Computed values

Nb substituting for Hf (Nb_{Hf}) (site 1 of 2) in ordered Hf₀.₇₅Ti₀.₂₅N (space group Pmmm) (1 in 12) was studied in DFT-r2SCAN, where its density of states within about 0.4 eV of the Fermi level equals 0.322 states/eV per atom.
W₃AlMo₂N₆ (space group Cm) was studied in optB88-vdW, where its density of states within about 0.4 eV of the Fermi level equals 0.323 states/eV per atom.
Within DFT-PBE, a neutral Ta monovacancy (V_{Ta}) (site 1 of 3) in Ta₃NbSi₄C₈ (space group P3m1) (48-atom cell) is found to have a density of states within about 0.4 eV of the Fermi level of 0.263 states/eV per atom.
Hf₂Ta₃C₅ (space group C2/m) was studied in DFT-PBE, where its density of states within about 0.4 eV of the Fermi level equals 0.277 states/eV per atom.
Ni substituting for Zn (Ni_{Zn}) (site 1 of 3) in gamma-Co₂Zn₁₁ (1 in 22) was studied in DFT-PBEsol (remark: doubtful), where its density of states within about 0.4 eV of the Fermi level equals 0.471 states/eV per atom and its spin polarisation near the Fermi level equals -8.99 %.
A neutral S monovacancy (V_{S}) (site 4 of 4) in PtSSe (space group P3m1) (36-atom cell) was studied in PBE+D3(BJ), where its density of states within about 0.4 eV of the Fermi level equals 0.276 states/eV per atom.
Within r2SCAN+D3(BJ), a neutral C monovacancy (V_{C}) (next to 2 Hf and 4 Ta) in HfTa₄C₅ (space group C2/m) (30-atom cell) is found to have a density of states within about 0.4 eV of the Fermi level of 0.282 states/eV per atom.
Within DFT-PBEsol, BaAl₅O₉ (space group P6₃/mmc) (remark: doubtful) is found to have a density of states within about 0.4 eV of the Fermi level of 0.365 states/eV per atom.
Within DFT-PBEsol, Ge substituting for Al (Ge_{Al}) (site 2 of 3) in ZrAl₃ (space group C2/m) (1 in 24) is found to have a density of states within about 0.4 eV of the Fermi level of 0.280 states/eV per atom.
NiAs-type CrTe was studied in DFT (LDA), where its density of states within about 0.4 eV of the Fermi level equals 0.784 states/eV per atom, its spin polarisation near the Fermi level equals 23.81 % and its largest spin moment on one atom equals 3.160 μB. As measured, it has an ordered moment of 2.45 μB (NiAs type, for Cr).
TiNbSi₄ (space group Amm2) was studied in AM05, where its density of states within about 0.4 eV of the Fermi level equals 0.409 states/eV per atom.
A neutral W vacancy in TaWSSe3 (space group P3m1) (24-atom cell) was studied in DFT (LDA), where its density of states within about 0.4 eV of the Fermi level equals 0.671 states/eV per atom.
Within DFT-PBEsol, a neutral Ga monovacancy (V_{Ga}) (site 2 of 2) in Ga₂AlBSb₄ (space group R3m) (32-atom cell) is found to have a density of states within about 0.4 eV of the Fermi level of 0.219 states/eV per atom.
InBP₂ (space group R3m) was studied in LAK, where its density of states within about 0.4 eV of the Fermi level equals 0.023 states/eV per atom.
Hf substituting for Ti (Hf_{Ti}) in cubic TiC (1 in 16) was studied in DFT-r2SCAN, where its density of states within about 0.4 eV of the Fermi level equals 0.136 states/eV per atom.
B substituting for C (B_{C}) (next to 3 Si and 1 Sn) in Sn₂Si₃C₄Ge (space group P3m1) (1 in 16) was studied in DFT-PBEsol, where its density of states within about 0.4 eV of the Fermi level equals 0.070 states/eV per atom.